Computed values

When 2H-AlAuO₂ is calculated with PBEsol, the calculated min. direct gap is 1.830 eV.